Computed values

| compound | system | method | remark | result |
|---|---|---|---|---|
| pristine Ru(0001) | reaction HfCpCl3 → Hf(C5H5)Cl2* + Cl* (HfCpCl3 = trichloro(cyclopentadienyl)hafnium) at a full inhibitor layer of aniline (bound by aniline → C6H6N* + ½ H2; 1.9 per nm²), less one molecule per cell,, lateral cell area: 1.57 nm² | optB88-vdW//r²SCAN+rVV10 | not checked against measurements | reaction energy from the separated reactants to the adsorbed products -2.56 eV |
| decomposition of surface-bound MoO2F to surface-bound MoOF and oxygen adatom on Mo(321) | - | optB88-vdW//rev-vdW-DF2 | this method puts whole depositions too far uphill | energy of reaction with all species adsorbed separately -0.37 eV |
| the reaction CH3CHCHC* → CH2CHCHC* + H* on W(110) | - | optB88-vdW//rev-vdW-DF2 | not checked against measurements | energy of reaction with all species adsorbed separately -0.55 eV |